Calculated properties

compound & symmetry & system & method & remark & result \\
\hline
tetragonal B2 Mn1 Rh5 Sc2 & #127 & substitutional vanadium on the manganese site, 1/4 substitution & r2SCAN & not the ground state & density of electronic states g(E) within roughly 0.4 eV on either side of the Fermi level 0.336 states/eV per atom; spin polarization near the Fermi level 26.31 %; net spin magnetisation per cell 13.63 μB; maximum local spin moment 4.083 μB \\
orthorhombic ordered PbS$_{0.25}$Se$_{0.75}$ & #65 & I$_{Se}$ (site 1 of 2), 1/12 substitution & HSE06 & doubtful: the k-mesh, or the interpolation on it, may be too coarse & calculated largest spacing between adjacent energy levels near the Fermi level 0.816 eV \\
monoclinic ordered Sn$_{0.5}$Ge$_{0.5}$Se$_{0.5}$Te$_{0.5}$ & #9 & - & PBEsol & without LO-TO splitting & highest optical phonon frequency at Γ 156 cm-1 \\
monoclinic Mo3 Nb2 S7 Se3 & #8 & 2D form, number of layers: 1 & rVV10 & doubtful & EA 5.87 eV \\
chalcopyrite zinc germanium diphosphide & - & In$_{Zn}$, 1/10 substitution & r2SCAN & - & unit-cell parameter a 5.471 angstrom; c-axis lattice parameter 10.80 angstrom; average bond length at the dopant site (4 nearest neighbors) 2.525 angstrom; relative change in volume per atom 1.591 % \\
orthorhombic Ca1 Ir1 Mg2 & #63 & Pb$_{Mg}$, 1/16 substitution & PBEsol & - & density of electronic states g(E) within roughly 0.4 eV on either side of the Fermi level 0.470 states/eV per atom \\
monoclinic ordered Zr$_{0.75}$Ti$_{0.25}$MoGe & #6 & - & r2SCAN & - & Zr–neighbour distance averaged over the 15 closest atoms 3.126 angstrom; Ti–neighbour distance averaged over the 15 closest atoms 3.096 angstrom \\
rhombohedral Co3 Fe2 & #166 & - & PBEsol & not the ground state & volume per atom 10.5 Å³/atom \\
tetragonal C1 N4 V1 Zr4 & #107 & (110) facet, 9.0-Å-thick slab & r2SCAN+rVV10 & - & E$_{vac}$ − E$_F$ 2.53 eV \\
tetragonal Fe1 Pd1 Pt1 V1 & #119 & Fe$_{Pd}^{0}$, periodic cell with 32 atoms & BEEF-vdW & doubtful & density of electronic states g(E) within roughly 0.4 eV on either side of the Fermi level 0.929 states/eV per atom; spin polarization near the Fermi level -60.85 %; net spin magnetisation per cell 13.06 μB; maximum local spin moment 2.701 μB \\
tetragonal C1 Hf4 N1 & #109 & (100) facet, 3.8-Å-thick slab & HSE06 & - & density of electronic states g(E) within roughly 0.2 eV on either side of the Fermi level 0.709 states/eV per atom \\
CuBC4N4 & P-43m & Zn substituting for N, 1 in 16 & DD-RSH-CAM & - & calculated largest spacing between adjacent energy levels near the Fermi level 3.403 eV; calculated E$_{LUMO}$ − E$_{HOMO}$ 3.403 eV; net spin magnetisation per cell 3 μB; maximum local spin moment 0.909 μB \\
rhombohedral Ag2 In4 La1 Pd1 & #166 & - & r2SCAN+SOC & - & calculated band gap 0.00 eV \\
tetragonal Cu1 Hf1 Pd1 Pt1 & #119 & - & LDA & doubtful: it includes the strain energy of another functional's geometry & formation energy from the elements -0.78 eV atom⁻¹ \\
rhombohedral Pd4 Rh1 & #166 & V$_{Pd}^{0}$ (next to 9 Pd and 3 Rh), periodic cell with 35 atoms & HSE06 & - & density of electronic states g(E) within roughly 0.4 eV on either side of the Fermi level 1.124 states/eV per atom \\
CsMgInAs2 & C2/m & - & vdW-DF-cx & - & CBM effective mass 0.14 m0 \\
WGe2 & I4/mmm & Ni substituting for Ge, 25% Ni & HSE06 & - & density of electronic states g(E) within roughly 0.4 eV on either side of the Fermi level 0.653 states/eV per atom \\
cubic Ca1 In5 O8 & #216 & V$_{O}^{0}$ (next to 1 Ca and 3 In), 56-atom supercell, elemental reference states & PBEsol & doubtful & formation energy 4.41 eV \\
RbAlPH & P63mc & (11-20) surface, 7.9 Å film & HSE06 & - & calculated band gap 2.53 eV \\
Co3CuAl2 & P4mm & (110) surface, 7.9 Å film & r2SCAN & - & average nearest-neighbor distance 2.431 angstrom; slab thickness between the outermost nuclei 6.371 angstrom; smallest interatomic separation 2.346 angstrom \\
Ca3Ag2Zn & P4/mmm & Zr substituting for Ca (next to 4 Ag and 4 Zn), 1 in 12 & PBEsol & - & density of electronic states g(E) within roughly 0.4 eV on either side of the Fermi level 0.641 states/eV per atom \\
Sc3Zn4Al2 & C2/m & (001) surface, 14.5 Å film & HSE03 & - & E$_{vac}$ − E$_F$ 3.75 eV \\
rhombohedral Al1 Ba1 Mg1 Pd1 & #160 & - & r2SCAN+SOC & - & calculated band gap 0.00 eV \\
monoclinic Ge4 Ru2 Y3 & #12 & - & r2SCAN & - & unit-cell parameter a 10.73 angstrom; b 4.315 angstrom; c-axis lattice parameter 8.145 angstrom; density ρ 7.089 g/cm3; average nearest-neighbor distance 2.607 angstrom; conventional unit cell angle β 109.3 degrees \\